crystal & symmetry & system & method & remark & result \\
\hline
TiN(111) covered by a complete O layer continuing the N sublattice, with H on one third of the O atoms & - & reaction O-H* + MoO2Cl2 → O-MoO2Cl* + HCl, supercell area of 0.93 nm² & rev-vdW-DF2//r2SCAN+rVV10 & r2SCAN+rVV10 missed its lab check on barriers; crowded by its periodic images; the adsorbed molecule is an ion; the path was followed in a higher electronic state & reaction barrier from the adsorbed state 0.77 eV \\
gas-phase reaction ZnH(nPr) → ZnH + nPr & - & - & ωB97M(2)//PBE0-D3(BJ) & the same calculation in ωB97M-V missed its lab check & BDE at 298 K 293.0 kJ/mol \\
amorphous In-Zn-O with In:Zn = 1:1 & - & In atom (bonded to 6 O; 3.75 Å from the defect) at interstitial H (charge +1; as a hydroxyl; nearest metals In at 2.3 Å, Zn at 2.5 Å, In at 2.6 Å, In at 2.6 Å and In at 2.9 Å) & LAK on r2SCAN geometries & such values missed their lab check, which had only other elements; a learned potential made the glass & QCC C_Q for In-115 124 MHz \\
P diffusion along the Σ9 (221)[1-10] symmetric tilt grain boundary in fcc Cu & - & - & r2SCAN meta-GGA & this method missed its lab check & relative stability of substitutional P (energy above the lowest-energy P state there) 0.00 eV; energy difference between the substitutional P–vacancy pair on Cu sites and the most stable state of P there 0.40 eV; relative energy of the P interstitial or interstitialcy, referenced to the most stable P state there 0.37 eV \\
Cu$_2$O(100) with a bridging OH density of 5.6 nm⁻², as a model of the native oxide on Cu & - & reaction Ru(PhEt)(Et-chd) → C16H21Ru* + H* (by C-H scission; Ru(PhEt)(Et-chd) = (1-ethyl-1,4-cyclohexadiene)(ethylbenzene)ruthenium), 1.43 nm² supercell, gas pressure 10 Pa & transition-state theory on HSE06-D3(BJ)//r2SCAN+rVV10 & r2SCAN+rVV10 missed its lab check on sticking probabilities; a lower path may exist; crowded by its periodic images; with estimated vibrations & log10(k/s⁻¹) from the adsorbed state at 250 °C -3.9 \\
hafnium dioxide (HfO$_2$) & Pca2$_1$ & Zr-for-Hf substitution, most stable geometry for each charge state & HSE06 hybrid DFT & the supercell may bias an open shell's anisotropy; not checked against measurements & hydrostatic strain-induced shift in formation energy for charge state q = -1 at ΔV/V = -1.5%, with E$_F$ at the valence band maximum 73 meV; hydrostatic strain-induced shift in formation energy for charge state q = -1 at ΔV/V = +1.5%, with E$_F$ at the valence band maximum -63 meV; change in defect formation energy at -2% biaxial strain in the (001) plane for charge state -1, with the Fermi level at the VBM 93 meV; change in defect formation energy at +2% biaxial strain in the (001) plane for charge state -1, with the Fermi level at the VBM -96 meV; formation energy change ΔE$_{form}$ at the VBM for defect charge -1 (uniaxial stress ∥ [100], -1% strain) -14 meV; formation energy change ΔE$_{form}$ at the VBM for defect charge -1 (uniaxial stress ∥ [100], +1% strain) 14 meV \\
osmium (Os) & P6$_3$/mmc & vacancy-mediated Al diffusion, replacing osmium, with an osmium-site vacancy as its partner & optB86b-vdW on r2SCAN geometries & the same calculation in r2SCAN missed its lab check on differences between solutes & activation energy of diffusion with equilibrium vacancies 5.86 eV; activation energy of diffusion at a fixed vacancy concentration 2.56 eV \\
polar orthorhombic (Pca21) HfO2 with Ca on 6.25% of the cation sites and compensating vacancies on 3.12% of the O sites & - & (001) film at -2% biaxial strain, one quasi-random Hf30Ca2O62 cell, single domain, axis 1 the long one and 3 along the polarization as counted from fluorite & r2SCAN+rVV10 & not checked against measurements & effective piezoelectric coefficient d$_{33}$,f of a clamped film along the film normal -1.70 pm/V \\
amorphous Ga-Zn oxide (Ga:Zn = 5:1) & - & Ga atom (neighbours O at 1.80, 1.83 and 1.84 Å; nearest metal Ga at 2.59 Å; 1.89 Å from the defect) at an O vacancy holding one H (charge 0; as H on metal; the missing O was bonded to 3 Ga; nearest metals Ga at 1.9 Å, Ga at 1.9 Å, Ga at 2.0 Å, Ga at 3.6 Å and Zn at 3.7 Å) & LAK on r2SCAN geometries & not checked against measurements; a learned potential made the glass; the isotropic part lacks core polarization; this form is never the stable one in HSE06 & Ga-69 isotropic HFCC 1201 MHz; principal hyperfine parameter A$_{ii}$(⁶⁹Ga), smallest by absolute value 1142 MHz; ⁶⁹Ga HFC tensor principal value of intermediate magnitude 1145 MHz; ⁶⁹Ga HFC tensor principal value of greatest magnitude 1318 MHz \\
4H-polytype SiC, (000$\bar{1}$) surface with bilayer steps, remaining dangling bonds terminated by H & - & reaction SiH3CH3(g) → SiH2CH3* + H* (dissociative adsorption; SiH2CH3 goes to the C atom and H to the Si atom) at an atom of a step's edge and a top atom bonded to it (bare Si and bare C), surface supercell of 2.62 nm² & r2SCAN+rVV10 & - & Si-C bond length of the newly formed bond in the product 1.87 angstrom; H-Si bond length of the newly formed bond in the product 1.50 angstrom \\
the reaction chd* → cyclo[CH2CHCHCHCHCH]* + H* on Si-terminated C54-TiSi2(111) & - & chd: 1,3-cyclohexadiene & optB88-vdW//rev-vdW-DF2 & the same calculation in rev-vdW-DF2 missed its lab check & forward activation barrier from the adsorbed reactant 0.79 eV; E$_{TS}$ relative to the gas-phase reactant -0.10 eV \\
SiH$_3$ adsorbed on the Si-terminated TaSi$_2$(10$\bar{1}$2) surface pre-covered by 9.2 Cl nm⁻² & - & A = 1.53 nm² & rev-vdW-DF2 & the surface itself rearranges; the layer rearranges into a higher form than its reference, and a lower one may exist; may include a further rebuilding of the surface; the layer is metastable & Bader charge on the adsorbate (net) -0.01 e; ΔWF on adsorption -0.13 eV; highest-frequency harmonic mode of the adsorbate 2230 1/cm \\